Task: estimate the DFT (PBE) result for gamma-MoC (P-6m2) (remark: without LO-TO splitting).
Answer: top zone-centre optical mode 592 1/cm